According to PBEsol, LaEuNi2O6 (P4/mmm) has a mass per unit volume of 7.893 g/cc, a mean nearest-neighbour (NN) spacing of 2.030 Å, a cell length a of 3.759 Å, a cell length c of 7.509 Å and an average of the 6 shortest interatomic distances from the Ni site of 1.879 Å.

According to r2SCAN, TiAuNiGa (F-43m) has a mass per unit volume of 10.62 g/cc, a mean nearest-neighbour (NN) spacing of 2.667 Å, a cell length a of 6.158 Å and an average of the 8 shortest interatomic distances from the Au site of 2.667 Å.

According to r2SCAN, Hf2Rh (I4/mmm) has a mass per unit volume of 13.79 g/cc, a mean nearest-neighbour (NN) spacing of 2.819 Å, a cell length a of 3.238 Å, a cell length c of 10.57 Å and an average of the 14 shortest interatomic distances from the Hf site of 3.093 Å.

At the r2SCAN level, BaZnGa2Cd (I-4m2) shows a mass per unit volume of 6.395 g/cc, a mean nearest-neighbour (NN) spacing of 2.840 Å, a cell length a of 4.603 Å and a cell length c of 11.14 Å.

At the r2SCAN level, BaPbHfNbO6 (P42/mmc) shows a mass per unit volume of 8.512 g/cc, a mean nearest-neighbour (NN) spacing of 2.211 Å, a cell length a of 5.810 Å and a cell length c of 8.228 Å.

At the r2SCAN level, Sc2GeSe (Pmmm) shows a mass per unit volume of 4.840 g/cc and a mean nearest-neighbour (NN) spacing of 2.737 Å.

At the r2SCAN level, Pb2CuWO6 (Fm-3m) shows a mass per unit volume of 9.911 g/cc, a mean nearest-neighbour (NN) spacing of 2.118 Å, a cell length a of 7.978 Å and an average of the 6 shortest interatomic distances from the Cu site of 2.064 Å.

According to r²SCAN+D3(BJ), C3H20N4Se10 (Fmm2) has a mass per unit volume of 2.626 g/cc, a mean nearest-neighbour (NN) spacing of 1.347 Å, a cell length a of 8.361 Å, a b of 20.19 Å, a cell length c of 13.52 Å and an average distance from the Se site to its first coordination shell of 1.730 Å.

As measured, Xe (ccp, Fm-3m) has a density of 3.66 g/cm³ (58 K). At the HSE06+D3 level, Xe (Im-3m) shows a mass per unit volume of 2.994 g/cc, a mean nearest-neighbour (NN) spacing of 4.557 Å, a cell length a of 5.262 Å and a d_min(Xe–any atom) of 4.557 Å.

According to r2SCAN, Hf2O (P-3m1) has a mass per unit volume of 13.62 g/cc, a mean nearest-neighbour (NN) spacing of 2.299 Å, a cell length a of 3.197 Å, a cell length c of 5.136 Å and an average of the 3 shortest interatomic distances from the Hf site of 2.299 Å.

At the r2SCAN level, Nb6Cr5Ni (Immm) shows a mass per unit volume of 8.285 g/cc, a mean nearest-neighbour (NN) spacing of 2.655 Å, a cell length a of 4.369 Å, a b of 6.164 Å, a cell length c of 13.04 Å and an average distance from the Cr site to its first coordination shell of 2.761 Å.

According to r²SCAN+D3(BJ), ReSSe (Cm) has a mass per unit volume of 8.600 g/cc, a mean nearest-neighbour (NN) spacing of 2.406 Å, a cell length a of 12.75 Å, a b of 3.178 Å, a cell length c of 9.884 Å and a conventional-cell β of 120.7 deg.

According to rev-vdW-DF2, CoNiCl6 (R-3m) has a mass per unit volume of 3.252 g/cc, a mean nearest-neighbour (NN) spacing of 2.246 Å, a cell length a of 10.19 Å and a cell length c of 16.89 Å.

According to HSE06, Ag4Cl2IBr (Ama2) has a mass per unit volume of 4.806 g/cc, a mean nearest-neighbour (NN) spacing of 2.667 Å, a cell length a of 8.864 Å, a b of 8.846 Å and a cell length c of 12.50 Å.

At the HSE06 level, CsBH2F2 (P-4m2) (Pmm2 order with 67% unlike pairs) shows a mass per unit volume of 2.788 g/cc, a mean nearest-neighbour (NN) spacing of 1.615 Å, a cell length a of 5.374 Å and a cell length c of 7.577 Å.

According to r2SCAN, Ga3Al2P4Bi (R3m) has a mass per unit volume of 4.432 g/cc, a mean nearest-neighbour (NN) spacing of 2.392 Å, a cell length a of 3.973 Å, a cell length c of 49.01 Å and an average of the 4 shortest interatomic distances from the Bi site of 2.633 Å.